compound  symmetry  method  result
MgPb3Se3Te  R3m  DFT-LDA  lowest ω_opt(Γ) (< 0 if imaginary) 32.24 cm^-1
fluorite-type PtSn2  -  optB88-vdW  lowest ω_opt(Γ) (< 0 if imaginary) 112.8 cm^-1
barium platinate  Cmcm  GGA-PBEsol  lowest ω_opt(Γ) (< 0 if imaginary) 81.07 cm^-1; average κ_L at 300 K 20.09 W/m-K; isotropic average of the lattice thermal conductivity tensor at 300 K in the absence of isotopic disorder 20.35 W/m-K
ordered Cd0.5Zn0.5Se0.25Te0.75  R3m  GGA-PBEsol  lowest ω_opt(Γ) (< 0 if imaginary) 27.68 cm^-1; average κ_L at 300 K 5.092 W/m-K; κ_lat ⊥ c at 300 K 5.460 W/m-K; isotropic average of the lattice thermal conductivity tensor at 300 K in the absence of isotopic disorder 5.204 W/m-K